Computed values

- gaseous MoO2Cl(OMe)⁺, doublet, cation of: chloro(methoxo)dioxomolybdenum: ωB97X-D3(BJ) largest O-Mo-O angle 107 degrees